parallel bilayer of WSi2N4 midway between AbBcBbA BcCaCcB and AbBcBbA CaAbAaC stacking, stacking sequence read from the bottom up, capital letters denote anions | r2SCAN+rVV10 (remark: not checked against measurements) | energy relative to AbBcBbA BcCaCcB stacking: 12.71 meV per unit cell | interlayer separation measured between the facing planes of atoms: 3.076 Å
a parallel bilayer of MoSi2N4 midway between AbBcBbA BcCaCcB and AbBcBbA CaAbAaC stacking, sites lettered from the bottom, anions in capitals | HSE06-D3(BJ) on r2SCAN+rVV10 geometries (remark: not checked against measurements; sensitive to the layer spacing, which this method didn't relax) | energy relative to AbBcBbA BcCaCcB stacking: 17.11 meV per unit cell